Calculated properties

| Crystal | Symmetry | System | Theory | Remark | top zone-centre optical mode [cm^-1] |
|---|---|---|---|---|---|
| Hf<sub>2</sub>BiNaO<sub>6</sub> | Imm2, #44 | uniaxial strain ∥ [001]: -1% | DFT (r2SCAN) | without LO-TO splitting | 801 |